[MACE-MPA-0 (machine-learned potential)] NaLiNb₂O₆ (Cmmm, #65): compression modulus = 134 GPa
[SevenNet-0 (machine-learned potential)] SnSi₃O₈ (C2, #5): compression modulus = 12 GPa
[MACE-MPA-0 (machine-learned potential)] Li₂VOsO₆ (R3, #146): compression modulus = 127 GPa
[MACE-MPA-0 (machine-learned potential)] NaNbO₃ (sodium niobate) (R3c, #161): compression modulus = 97 GPa [observed: NaNbO3 (Pbcm): bulk modulus = 157.5 GPa (298 K)]